Relaxed structures from a DFT study of C on Ge's site next to S on Ge's site in Ge (Fd-3m); at the measured lattice

They can include metastable forms, forms that only their symmetry keeps from distorting, and reference structures, such as a clean host or a free molecule. Many lattices were held, and may come from another functional. Learned potentials proposed many of the starting structures, and made any amorphous part.

A supercell with the defect (1 C, 62 Ge and 1 S atoms, charge +1, net moment 1 μB), relaxed in r2SCAN:
64
Lattice="-11.3141 0.0001 0 -0.0001 11.3155 0 0 0 -11.3156" pbc="T T T"
Ge -10.722 0.419 -10.718
Ge -2.09 3.497 -10.651
Ge -1.834 9.313 -10.727
Ge -4.915 0.666 -10.635
Ge -7.812 3.482 -10.618
Ge -10.58 6.335 -10.58
Ge -4.896 6.394 -10.624
Ge -7.748 9.157 -10.572
Ge -0.706 2.008 -9.276
Ge -3.42 10.601 -9.267
Ge -6.346 2.107 -9.22
Ge -9.175 4.913 -9.176
Ge -3.518 4.93 -9.222
Ge -6.319 7.757 -9.171
Ge -0.664 7.771 -9.186
Ge -9.184 10.563 -9.188
Ge -7.795 0.703 -7.788
Ge -2.124 0.709 -7.776
Ge -10.63 3.486 -7.822
Ge -4.965 3.551 -7.81
Ge -7.773 6.358 -7.773
Ge -2.124 6.378 -7.792
Ge -4.896 9.209 -7.808
Ge -10.58 9.165 -7.749
Ge -9.224 2.116 -6.358
Ge -3.552 2.141 -6.403
Ge -6.365 4.953 -6.367
Ge -0.697 4.968 -6.382
Ge -6.376 10.596 -6.378
Ge -0.697 10.607 -6.378
Ge -9.175 7.762 -6.327
Ge -3.518 7.808 -6.344
Ge -5 0.768 -4.994
Ge -7.817 3.556 -4.97
Ge -2.172 3.58 -4.994
Ge -4.964 6.396 -4.965
Ge -10.634 0.67 -4.912
Ge -10.631 6.407 -4.901
Ge -7.811 9.203 -4.897
Ge -2.09 9.237 -4.912
Ge -6.416 2.143 -3.557
Ge -0.768 2.167 -3.582
Ge -3.552 4.989 -3.554
Ge -3.595 10.676 -3.585
Ge -9.224 4.944 -3.529
Ge -6.346 7.806 -3.521
Ge -0.707 7.863 -3.423
Ge -9.262 10.59 -3.428
S -2.232 0.818 -2.232
Ge -5 3.579 -2.182
Ge -7.781 0.705 -2.119
Ge -10.635 3.497 -2.085
Ge -7.795 6.373 -2.117
Ge -2.124 6.363 -2.123
Ge -4.915 9.222 -2.081
Ge -10.721 9.303 -1.833
Ge -3.595 2.17 -0.773
Ge -9.262 2.014 -0.688
Ge -6.375 4.964 -0.694
Ge -0.697 4.964 -0.706
Ge -9.184 7.774 -0.661
Ge -3.419 7.854 -0.699
Ge -6.379 10.597 -0.695
C -0.344 10.261 -0.359

A supercell with the defect (1 C, 62 Ge and 1 S atoms, charge +1, net moment 1 μB), relaxed in HSE06:
64
Lattice="-11.3141 0.0001 0 -0.0001 11.3155 0 0 0 -11.3156" pbc="T T T"
Ge -10.721 0.417 -10.718
Ge -1.833 9.315 -10.729
Ge -4.916 0.666 -10.633
Ge -7.813 3.48 -10.617
Ge -2.093 3.494 -10.65
Ge -10.583 6.334 -10.581
Ge -4.892 6.394 -10.622
Ge -7.748 9.158 -10.572
Ge -0.705 2.007 -9.278
Ge -3.417 10.601 -9.267
Ge -6.347 2.108 -9.218
Ge -9.175 4.915 -9.179
Ge -3.516 4.931 -9.22
Ge -6.317 7.759 -9.173
Ge -0.664 7.774 -9.188
Ge -9.184 10.563 -9.188
Ge -7.793 0.701 -7.786
Ge -2.121 0.707 -7.776
Ge -10.628 3.484 -7.824
Ge -4.964 3.549 -7.808
Ge -7.773 6.36 -7.774
Ge -2.118 6.376 -7.79
Ge -4.893 9.207 -7.808
Ge -10.582 9.166 -7.749
Ge -9.223 2.114 -6.36
Ge -3.55 2.14 -6.406
Ge -6.365 4.953 -6.367
Ge -0.692 4.966 -6.381
Ge -6.373 10.594 -6.377
Ge -0.698 10.606 -6.374
Ge -9.175 7.765 -6.329
Ge -3.516 7.806 -6.345
Ge -5.003 0.773 -4.996
Ge -7.819 3.556 -4.97
Ge -2.175 3.582 -4.996
Ge -4.963 6.393 -4.963
Ge -10.635 0.672 -4.911
Ge -10.628 6.409 -4.898
Ge -7.812 9.203 -4.894
Ge -2.093 9.236 -4.908
Ge -6.42 2.144 -3.557
Ge -0.773 2.169 -3.584
Ge -3.55 4.992 -3.553
Ge -3.599 10.681 -3.584
Ge -9.223 4.946 -3.528
Ge -6.346 7.804 -3.522
Ge -0.705 7.864 -3.421
Ge -9.263 10.591 -3.427
S -2.244 0.828 -2.242
Ge -5.003 3.581 -2.187
Ge -7.781 0.703 -2.118
Ge -10.636 3.496 -2.087
Ge -7.793 6.372 -2.115
Ge -2.121 6.361 -2.121
Ge -4.916 9.219 -2.08
Ge -10.721 9.303 -1.831
Ge -3.599 2.17 -0.778
Ge -9.264 2.013 -0.69
Ge -6.373 4.963 -0.692
Ge -0.698 4.96 -0.705
Ge -9.184 7.774 -0.661
Ge -3.417 7.854 -0.7
Ge -6.377 10.597 -0.696
C -0.341 10.259 -0.358

A supercell with the defect (1 C, 62 Ge and 1 S atoms, charge +1, net moment 1 μB), relaxed in PBEsol:
64
Lattice="-11.3141 0.0001 0 -0.0001 11.3155 0 0 0 -11.3156" pbc="T T T"
Ge -1.807 9.339 -10.752
Ge -10.746 0.405 -10.742
Ge -2.093 3.494 -10.656
Ge -4.914 0.673 -10.634
Ge -7.814 3.478 -10.614
Ge -10.581 6.348 -10.589
Ge -4.883 6.397 -10.625
Ge -7.75 9.161 -10.575
Ge -0.706 2 -9.281
Ge -3.406 10.6 -9.276
Ge -6.346 2.104 -9.211
Ge -9.176 4.917 -9.179
Ge -3.511 4.925 -9.218
Ge -6.309 7.757 -9.172
Ge -0.67 7.772 -9.187
Ge -9.184 10.575 -9.199
Ge -7.796 0.695 -7.78
Ge -2.125 0.708 -7.775
Ge -10.632 3.483 -7.829
Ge -4.965 3.551 -7.811
Ge -7.774 6.365 -7.778
Ge -2.119 6.371 -7.787
Ge -10.581 9.175 -7.762
Ge -4.883 9.21 -7.811
Ge -9.222 2.115 -6.359
Ge -3.554 2.138 -6.402
Ge -6.365 4.953 -6.367
Ge -0.692 4.957 -6.371
Ge -6.368 10.586 -6.375
Ge -0.693 10.607 -6.375
Ge -9.176 7.766 -6.331
Ge -3.511 7.803 -6.339
Ge -5.009 0.771 -4.995
Ge -7.821 3.558 -4.972
Ge -2.179 3.574 -4.988
Ge -4.964 6.396 -4.965
Ge -10.636 0.673 -4.906
Ge -10.632 6.415 -4.898
Ge -7.813 9.2 -4.891
Ge -2.093 9.242 -4.909
Ge -6.425 2.141 -3.555
Ge -0.782 2.153 -3.568
Ge -3.554 4.988 -3.551
Ge -3.596 10.687 -3.587
Ge -9.223 4.945 -3.529
Ge -6.346 7.797 -3.517
Ge -0.706 7.869 -3.414
Ge -9.267 10.581 -3.423
S -2.229 0.794 -2.209
Ge -5.009 3.58 -2.184
Ge -7.786 0.702 -2.116
Ge -10.637 3.491 -2.088
Ge -7.796 6.364 -2.109
Ge -2.124 6.362 -2.122
Ge -4.914 9.221 -2.086
Ge -10.744 9.327 -1.817
Ge -3.595 2.172 -0.784
Ge -9.267 2.01 -0.68
Ge -6.367 4.96 -0.685
Ge -0.694 4.961 -0.706
Ge -9.183 7.783 -0.673
Ge -3.405 7.863 -0.698
Ge -6.373 10.597 -0.695
C -0.346 10.277 -0.375

A supercell with the defect (1 C, 62 Ge and 1 S atoms, charge +1, net moment 1 μB), relaxed in RPBE:
64
Lattice="-11.3141 0.0001 0 -0.0001 11.3155 0 0 0 -11.3156" pbc="T T T"
Ge -1.82 9.338 -10.751
Ge -10.742 0.415 -10.74
Ge -2.093 3.493 -10.656
Ge -4.914 0.669 -10.631
Ge -7.813 3.477 -10.615
Ge -10.582 6.345 -10.587
Ge -4.883 6.397 -10.626
Ge -7.752 9.16 -10.575
Ge -0.705 2.004 -9.282
Ge -3.409 10.598 -9.273
Ge -6.346 2.103 -9.212
Ge -9.176 4.917 -9.179
Ge -3.511 4.925 -9.22
Ge -6.31 7.758 -9.173
Ge -0.675 7.775 -9.189
Ge -9.187 10.576 -9.197
Ge -7.793 0.698 -7.78
Ge -2.122 0.709 -7.775
Ge -10.632 3.482 -7.83
Ge -4.964 3.551 -7.81
Ge -7.773 6.364 -7.778
Ge -2.12 6.371 -7.786
Ge -10.582 9.173 -7.76
Ge -4.883 9.211 -7.811
Ge -9.225 2.113 -6.36
Ge -3.552 2.139 -6.403
Ge -6.365 4.953 -6.367
Ge -0.688 4.958 -6.373
Ge -6.369 10.585 -6.374
Ge -0.694 10.607 -6.375
Ge -9.176 7.765 -6.331
Ge -3.511 7.805 -6.34
Ge -5.008 0.773 -4.994
Ge -7.824 3.56 -4.974
Ge -2.175 3.573 -4.987
Ge -4.964 6.396 -4.965
Ge -10.633 0.672 -4.906
Ge -10.633 6.416 -4.896
Ge -7.813 9.201 -4.891
Ge -2.094 9.242 -4.908
Ge -6.428 2.144 -3.557
Ge -0.778 2.151 -3.566
Ge -3.552 4.989 -3.552
Ge -3.596 10.686 -3.58
Ge -9.226 4.945 -3.528
Ge -6.345 7.798 -3.516
Ge -0.705 7.869 -3.418
Ge -9.265 10.582 -3.424
S -2.217 0.786 -2.2
Ge -5.007 3.579 -2.186
Ge -7.783 0.702 -2.116
Ge -10.634 3.491 -2.086
Ge -7.793 6.365 -2.112
Ge -2.122 6.361 -2.123
Ge -4.914 9.218 -2.083
Ge -10.741 9.324 -1.828
Ge -3.596 2.166 -0.783
Ge -9.265 2.01 -0.681
Ge -6.368 4.96 -0.683
Ge -0.694 4.961 -0.706
Ge -9.186 7.782 -0.674
Ge -3.409 7.86 -0.697
Ge -6.375 10.597 -0.694
C -0.358 10.286 -0.384
